## m-HfO2(001) (bare, reconstructed), recoil ejection of Hf from the surface, kick 50° from the outward normal at a random open azimuth to the Hf atom, which has 5 Hf-O bonds to the surface and lies 0.92 Å below the highest atom, 1.06 nm² cell at 0 K, one trajectory after a recoil of 41.04 eV, the departing fragment being the kicked atoms with any ligands that hung on them, less any that have broken away
r2SCAN molecular dynamics results
remark: may be off, as the trajectory didn't conserve energy well
highest inward force on the departing fragment: 7.93 eV/Å
Δz at F_max for the departing fragment: 4.30 Å